B-divanadium pentoxide, Pt atom occupying a vanadium lattice site (Pt_V), 1 in 8 by AM05 => computed gap between the highest occupied and lowest unoccupied levels 0.221 eV
O3Sr2Zn [#71], P atom occupying an O lattice site (PO) (next to 1 Zn), 1 in 15 by r2SCAN meta-GGA => computed gap between the highest occupied and lowest unoccupied levels 0.629 eV
TiSn3S2Se6, sheet by AM05 => computed gap between the highest occupied and lowest unoccupied levels 0.076 eV
Zn2Ti3O8 [C2/m], Sb substituting for Zn, 1 in 4 by HSE06 hybrid DFT => computed gap between the highest occupied and lowest unoccupied levels 1.322 eV
Ag2O4SiZn [#7], Pb atom occupying a Si lattice site (PbSi), 1 in 4 by GW (G0W0 from PBEsol) => computed gap between the highest occupied and lowest unoccupied levels 0.873 eV
ordered Ge0.75Si0.25 [#160], In atom occupying a Ge lattice site (InGe) (site 1 of 6), 1 in 24 by r2SCAN meta-GGA => computed gap between the highest occupied and lowest unoccupied levels 0.000 eV
alpha-dilithium oxide, Re atom occupying a Li lattice site (ReLi), 2.5% Re by DFT-LDA => computed gap between the highest occupied and lowest unoccupied levels 0.000 eV
MoS3SeW [#44], neutral W vacancy (VW), 24-atom cell by HSE06+D3(BJ) => computed gap between the highest occupied and lowest unoccupied levels 0.180 eV
fergusonite gadolinium orthoniobate, P atom occupying an O lattice site (PO) (3-fold site), 1 in 16 by r2SCAN50 => computed gap between the highest occupied and lowest unoccupied levels 4.194 eV, highest spin magnetic moment among all atomic sites 6.988 μ_B
RbNaPb2As2 [P3m1], Bi substituting for Pb (site 2 of 2), 1 in 8 by DFT-LDA => computed gap between the highest occupied and lowest unoccupied levels 0.000 eV
Al2Ru [#70], Cd atom occupying a Ru lattice site (CdRu), 1 in 8 by HSE06 hybrid DFT => computed gap between the highest occupied and lowest unoccupied levels 0.000 eV
Cl4ORe [#79] by DFT (PBEsol) => computed gap between the highest occupied and lowest unoccupied levels 0.221 eV
CuO3Y [#62], neutral native O interstitial (O_i), 40-atom cell by r2SCAN+D3(BJ) => computed gap between the highest occupied and lowest unoccupied levels 0.076 eV
Ti2Fe2Rh2GaAl [P-4m2], neutral Ti-on-Fe antisite, 32-atom cell by DFT-LDA (remark: doubtful: the moment doesn't fit the electron count, so bands are partly filled on this k-mesh) => computed gap between the highest occupied and lowest unoccupied levels 0.000 eV
ordered Sn0.0625Ge0.75Si0.1875 [#156], neutral Ge vacancy (VGe) (site 11 of 12), 64-atom cell by DFT-LDA => computed gap between the highest occupied and lowest unoccupied levels 0.000 eV
orthorhombic copper metagermanate, Te atom occupying a Cu lattice site (TeCu), 1 in 8 by BEEF-vdW (remark: not the ground state; doubtful) => computed gap between the highest occupied and lowest unoccupied levels 0.000 eV